First-principles data

Q: What does r²SCAN give for an ordinary Si-O bond near the interface of HfO2 with Si(001) (0.1 Å into the Si from interface 2, the lower (001) face of Si against HfO2, total charge 0, reaction: Si-O + H2 → Si-H + H-O) (remark: one path at one site in one model; the products have a lower arrangement; not checked against measurements)?
A: The energy of the final state relative to the neutral site alone and H2 in the gas is 1.88 eV.